DFT results

regular O atom (as a self-trapping site) near the interface of amorphous HfO2 on amorphous InGaZn4O7, 3.7 Å from interface 1 in a-HfO₂, coordinated by 2 Hf | r²SCAN (remark: one site in one model; shallow levels aren't counted) | stable charge state at the a-InGaZn₄O₇ VBM 1 e | stable defect charge for the Fermi level at the bottom of the conduction band of amorphous InGaZn₄O₇ 0.00 e
N_O near the a-Al₂O₃/a-InGaZn₄O₇ interface, 0.3 Å deep in the a-Al₂O₃ layer measured from interface 1, bonded to 1 Al, 1 Ga and 2 Zn | TASK (remark: one site in one model; shallow levels aren't counted; includes a wider rearrangement of the stack; a charge that is stable in HSE06 wasn't tried in r2SCAN) | stable charge state at the a-InGaZn₄O₇ VBM 4 e | stable defect charge for the Fermi level at the bottom of the conduction band of amorphous InGaZn₄O₇ -1 e